Simulation summary

Pb2MnI6 [P-31m] / DFT-LDA (remark: doubtful) / m_h* (harmonic average over directions) 0.933 mₑ
NaRa2O6Br [Fm-3m] / r2SCAN+D3(BJ) (remark: doubtful) / m_h* (harmonic average over directions) 2.771 mₑ